We ran r²SCAN on a Zn atom (bonded to 4 O; to 5 O without the defect; 3.01 Å from the defect) at an O vacancy (charge 0; the missing O was bonded to 4 Zn; nearest metals Zn at 1.5 Å, Zn at 1.7 Å, Zn at 2.4 Å, Zn at 2.9 Å and Zn at 3.0 Å) in amorphous Ga-Zn oxide (Ga:Zn = 1:5) (remark: such values missed their lab check; a learned potential made the glass; includes a lasting rearrangement of the glass) and found that its ⁶⁷Zn C_Q is -10.4 MHz and its quadrupolar asymmetry parameter η$_Q$ is 0.72.

When a Zn atom (bonded to 4 O; 2.82 Å from the defect) at an O vacancy holding two H (charge 0; as two H on metals; the missing O was bonded to 1 Ga and 2 Zn; nearest metals Ga at 1.8 Å, Zn at 2.0 Å, Zn at 2.1 Å, Zn at 2.8 Å and Zn at 3.7 Å) in amorphous ternary oxide containing gallium and zinc in a mole ratio of 1 to 1 is calculated with HSE06 on r²SCAN geometries (remark: such values missed their lab check; a learned potential made the glass), the ⁶⁷Zn C_Q is 27.2 MHz.

When a Zn atom (bonded to 4 O at 1.96 to 2.08 Å) (the higher in coupling of 2 such) in amorphous ternary oxide containing indium and zinc in a mole ratio of 1 to 3 (undefected host, quenched structure no. 5) is calculated with HSE06 on r²SCAN geometries (remark: such values missed their lab check; a learned potential made the glass), the ⁶⁷Zn C_Q is 21.5 MHz.

When a Zn atom (bonded to 5 O; to 4 O without the defect; 3.15 Å from the defect) at an O vacancy (charge +2; the missing O was bonded to 1 In and 3 Zn; nearest metals Zn at 2.0 Å, Zn at 2.1 Å, Zn at 2.5 Å, In at 2.8 Å and In at 2.9 Å) in amorphous ternary oxide containing indium and zinc in a mole ratio of 1 to 2 is calculated with LAK on r²SCAN geometries (remark: such values missed their lab check; a learned potential made the glass; includes a lasting rearrangement of the glass), the ⁶⁷Zn C_Q is 14.9 MHz.